When SnZrGe2Si2N8 (space group #6) (-1.5% equibiaxial strain in (010)) is calculated with r2SCANh, the calculated band gap is 3.06 eV.
We ran rev-vdW-DF2 on Ni2PAsSe6 (space group #8) (-3.6% equibiaxial strain in (001)) and found that its volume is 20.0 Å³ per atom.
We ran PBEsol on a sheet of Sb2SeTe2 and found that its ionization potential is 4.94 eV.
We ran PBEsol on Rb2MnTe2 (space group #72) (sheared by +1.5% between the [001] and [100] axes) and found that its hole mass (harmonic mean over directions) is 0.660 m_e, its largest spin moment on one atom is 4.068 μB, its energy relative to the unstrained cell is 0.224 meV/atom and its shear stress is 0.130 GPa.